{"formula": "MnNi2", "sg": "#8", "xc": "PBEsol+DMFT", "largest persistent d-electron local moment in the paramagnet [Bohr magnetons]": 3.435, "highest instantaneous on-site magnetic moment of the d electrons [Bohr magnetons]": 3.616}